DFT results

r2SCAN ΔSCF predicts that the Sn_{In}-V_{As} associate in CuAu-I ordered As2GaIn (In and Ga in alternate (001) planes (the real alloy is mostly random), charge 0, atom: Sn with 3 As at 2.66 to 2.73 Å and 1 In at 3.23 Å, part of the defect) (remark: such values missed their lab check, which had only other elements; one k-point can split like atoms by about 0.3 eV) has a core-level Sn 3d binding-energy shift (relative to Sn on In's site at charge +1) of -1.00 eV, an initial-state part of the Sn 3d shift (relative to Sn on In's site at charge +1) of -0.96 eV and a final-state (screening) part of the Sn 3d shift (relative to Sn on In's site at charge +1) of -0.04 eV.
harmonic transition-state theory on RPBE//rev-vdW-DF2 predicts that the reaction cyclo[C(CH)CCCHCH]* → cyclo[CCCCHCH]* + CH* on Al-terminated D023-ZrAl3(110) has a log10 of the forward rate constant in s⁻¹ (200 °C) of -5.8, a log10 of the forward rate constant in s⁻¹ (300 °C) of -2.5, a log10 of the forward rate constant in s⁻¹ (400 °C) of -0.1 and a log10 of the backward rate constant in s⁻¹ (300 °C, per site at unit coverages) of 1.6.
LAK on r2SCAN geometries gives antimony-doped diamond (Fd-3m, 0.781% of C sites substituted, 1.4×10²¹ cm⁻³) (non-SOC calculation, ordered array of neutral impurities, host at its undoped r2SCAN lattice constants) (remark: not checked against measurements) a shift on doping of the lowest level into which the conduction band edge splits of -0.186 eV, a spectral weight of the lowest level into which the conduction band edge splits of 52 %, a shift on doping of the second-lowest level into which the conduction band edge splits of -0.039 eV and a spectral weight of the second-lowest level into which the conduction band edge splits of 44 %.
ωB97M-V//ωB97X-D3(BJ) gives gaseous Cr(CO)4(SMe2) (name: tetracarbonyl(dimethyl sulfide)chromium) a Cr 3d share of the orbital emptied by vertical ionization of 70 %, a O 2p share of the orbital emptied by vertical ionization of 15 %, a C 2p share of the orbital emptied by vertical ionization of 11 % and a root-mean-square radius of the orbital emptied by vertical ionization of 1.6 Å.